Calculated properties

Q: What does LAK on r2SCAN geometries give for an In atom (with a share of the trapped electrons; neighbours O at 2.09, 2.19, 2.21 and 2.57 Å; nearest metal In at 2.74 Å; 1.56 Å from the defect) at an O vacancy holding one H (charge -1; as H on metal; the missing O was bonded to 2 In and 1 Ga; nearest metals In at 1.6 Å, In at 2.0 Å, In at 2.9 Å, In at 3.5 Å and Ga at 3.5 Å) in underdense amorphous InGaZnO4 of density 5.24 g/cm³ (remark: such values missed their lab check, which had only other elements; a learned potential made the glass; metals trap two of the electrons, and in HSE06 such forms are almost never as stable as charge +1)?
A: The ¹¹⁵In C_Q is -357 MHz and the EFG asymmetry parameter η is 0.09.